Computed values

With PBEsol + transition-state theory with r2SCAN vibrations, we obtain for interstitial Al in HfAl in Cmcm (remark: the same calculation in r2SCAN missed its lab check on diffusion in compounds) a log10 of the defect's own diffusion coefficient in cm²/s at 300 °C (along a) of -3.7.
With PBEsol + transition-state theory with r2SCAN vibrations, we obtain for a single Sc vacancy on Al$_3$Sc(100) (L12 structure, Al/Sc termination) (ideal surface with the energetically preferred termination) (remark: the same calculation in r2SCAN missed its lab check on pure metals' adatoms) a log10 of the defect's own diffusion coefficient in cm²/s at 300 °C of -19.6, a log10 of the surface mass-transport diffusivity δD in cm³/s at 100 °C (stoichiometric crystal) of -45.1, a log10 of the surface mass-transport diffusivity δD in cm³/s at 300 °C (stoichiometric crystal) of -31.9 and a log10 of the surface mass-transport diffusivity δD in cm³/s at 400 °C (stoichiometric crystal) of -28.2.